Computed values

Task: estimate the PBEsol result for ZrTi2WC4 [C2/m].
Answer: density of states within about 0.4 eV of the Fermi level 0.309 states/eV per atom, shear modulus (Hill average) 203.7 GPa, Young's modulus (Hill average) 494.0 GPa, Poisson's ratio (Hill average) 0.213, longitudinal speed of sound in a polycrystal 8.250 km/s and transverse speed of sound in a polycrystal 4.983 km/s

Task: estimate the PBEsol result for N on the Se site (next to 3 Mg and 3 Sc) in trigonal ScMgSe$_{2}$ [P-3m1] (1/18 substitution).
Answer: density of states within about 0.4 eV of the Fermi level 0.320 states/eV per atom

Q: What does HSE06 give for Li substituting for Cr (14-fold site) in Cr [Pm-3n] (1 in 32)?
A: The density of states within about 0.4 eV of the Fermi level is 0.457 states/eV per atom.

Task: estimate the LDA result for Li on the Cu site (next to 4 Al and 4 Cu) in D03 AlCu$_{3}$ (dopant: Li, 16.7%).
Answer: density of states within about 0.4 eV of the Fermi level 0.270 states/eV per atom

Q: What does rev-vdW-DF2 give for S on the P site in hexagonal InNb$_{4}$C$_{2}$P [P-6m2] (1/4 substitution)?
A: The density of states within about 0.4 eV of the Fermi level is 0.423 states/eV per atom.

Task: estimate the r2SCAN result for hexagonal Fe$_{12}$Hf$_{2}$P$_{7}$ [P-6] (remark: doubtful).
Answer: density of states within about 0.4 eV of the Fermi level 0.539 states/eV per atom, spin polarisation near the Fermi level -27.78 % and largest spin moment on one atom 2.047 μB

Task: estimate the r2SCAN result for In on the Al site in G-phase Al$_{12}$Mn (1/24 substitution).
Answer: density of states within about 0.4 eV of the Fermi level 0.288 states/eV per atom

Q: What does r2SCAN give for a neutral Ag antisite on the Sb site in trigonal AgBa$_{3}$Sb$_{2}$O$_{9}$ [P-3m1] (45-atom supercell) (remark: doubtful: a missing or small moment may come from starting with too little spin, or none)?
A: The density of states within about 0.4 eV of the Fermi level is 0.192 states/eV per atom.

Q: What does r²SCAN+rVV10 give for Mn on the Pt site in monoclinic Al$_{6}$Cu$_{2}$NiPt [Cm] (1/4 substitution)?
A: The density of states within about 0.4 eV of the Fermi level is 0.238 states/eV per atom.

Task: estimate the HSE06 result for orthorhombic Rh$_{20}$Cr$_{3}$V [Fmm2].
Answer: density of states within about 0.4 eV of the Fermi level 0.812 states/eV per atom and energy of mixing from CrRh5 and VRh5 in the P-62m structure -3.610 meV/atom

Q: What does vdW-DF3-opt2 give for a neutral Ti antisite on the Rh site (next to 4 Rh and 8 Ti) in tetragonal Rh$_{3}$TaTi$_{2}$ [P4/mmm] (24-atom supercell)?
A: The density of states within about 0.4 eV of the Fermi level is 0.922 states/eV per atom.

Task: estimate the PBEsol result for monoclinic InHg$_{10}$Ba$_{3}$ [C2/m].
Answer: density of states within about 0.4 eV of the Fermi level 0.490 states/eV per atom

Task: estimate the r2SCAN result for Se on the C site (next to 3 Hf and 3 Ti) in trigonal Hf$_{2}$TiC$_{2}$N [P3m1] (1/8 substitution).
Answer: density of states within about 0.4 eV of the Fermi level 0.276 states/eV per atom

Q: What does r²SCAN+D3(BJ)-ATM give for orthorhombic SnPd$_{5}$Mg$_{6}$ [Immm]?
A: The density of states within about 0.4 eV of the Fermi level is 0.313 states/eV per atom.

Q: What does PBEsol give for Sb substituting for Ti (15-fold site) in Ti5Si3 [P63/mcm] (1 in 20)?
A: The density of states within about 0.4 eV of the Fermi level is 0.775 states/eV per atom.

Task: estimate the PBEsol result for Ni on the Pd site (next to 1 Te) in cubic Pd$_{13}$Te$_{3}$ [Fd-3m] (1/26 substitution).
Answer: density of states within about 0.4 eV of the Fermi level 0.645 states/eV per atom

Task: estimate the r2SCAN result for Au substituting for Ru in RuCo2Ni [P4/mmm] (12.5% Au).
Answer: density of states within about 0.4 eV of the Fermi level 0.883 states/eV per atom, spin polarisation near the Fermi level -34.70 %, net spin moment of the cell 46.7 μB and largest spin moment on one atom 2.057 μB

Task: estimate the HSE06 result for cubic ZnNiPtHf [F-43m].
Answer: density of states within about 0.4 eV of the Fermi level 0.449 states/eV per atom

Task: estimate the WC result for Cr on the vanadium site in tetragonal V$_{2}$ZnO$_{4}$ [I4$_{1}$/amd] (1/8 substitution).
Answer: density of states within about 0.4 eV of the Fermi level 0.549 states/eV per atom, spin polarisation near the Fermi level 0.48 %, net spin moment of the cell 1.163 μB and largest spin moment on one atom 2.690 μB

Task: estimate the BEEF-vdW result for Hg on the In site (16-fold site) in rhombohedral In$_{6}$Cu$_{7}$ [R-3m] (1/24 substitution).
Answer: density of states within about 0.4 eV of the Fermi level 0.343 states/eV per atom

Q: What does r²SCAN+D3(BJ)+SOC give for a neutral S-on-Se antisite (site 2 of 5) in a sheet of Hf2TaSSe5 (27-atom cell) (remark: doubtful)?
A: The density of states within about 0.4 eV of the Fermi level is 0.370 states/eV per atom.

Task: estimate the r2SCAN result for orthorhombic Sn$_{4}$PtIrCa$_{2}$ [Amm2].
Answer: density of states within about 0.4 eV of the Fermi level 0.325 states/eV per atom, shear modulus (Hill average) 38.71 GPa, Young's modulus (Hill average) 99.47 GPa, Poisson's ratio (Hill average) 0.285, longitudinal speed of sound in a polycrystal 3.853 km/s and transverse speed of sound in a polycrystal 2.114 km/s

Task: estimate the r²SCAN+rVV10+SOC result for Pt on the Ru site in tetragonal Ni$_{2}$RuW [P4/mmm] (1/8 substitution).
Answer: density of states within about 0.4 eV of the Fermi level 0.753 states/eV per atom

Q: What does LDA give for a neutral Sb vacancy (site 1 of 3) in Sr2CaPd3Sb4 [P-4m2] (30-atom cell)?
A: The density of states within about 0.4 eV of the Fermi level is 0.454 states/eV per atom.